{"compound": "TaNb2Sn", "space_group": "P4/mmm", "method": "DFT-r2SCAN", "volume [Å³ per atom]": 18.8}
{"compound": "Ba6IrAu", "space_group": "Fdd2", "method": "DFT-r2SCAN", "volume [Å³ per atom]": 52.5}